First-principles data

Calculations on Am2 Fr1 Li1 O4 [Cmcm, #63] with r2SCAN yield a mean Bader charge (Fr) of 0.78 e, a mean Bader charge (Li) of 0.88 e, a mean Bader charge (Am) of 1.95 e and a mean Bader charge (O) of -1.39 e.